DFT results

| Compound | Theory | Spin contribution to the Os magnetic moment [Bohr magnetons] |
|---|---|---|
| hexagonal Laves phase LaOs2 | SCAN | 0.00 |